First-principles data

## CsCoO<sub>2</sub> (P4/nmm)
MACE-MPA-0+D3(BJ) (machine-learned potential) results
remark: not the ground state
C<sub>44</sub>: 15.84 GPa
Poisson's ratio ν<sub>H</sub> in the Hill approximation: 0.371

## ZrRuS (F-43m)
SCAN+rVV10 results
formation energy: -0.77 eV per atom